Calculated properties

## triclinic Al2AsGa2In2Sb5 in P1
SCAN0 results
remark: doubtful: it includes the strain energy of another functional's geometry
energy of mixing from InGaAlAs3 and InGaAlSb3 in the Cc structure: 8.769 meV/atom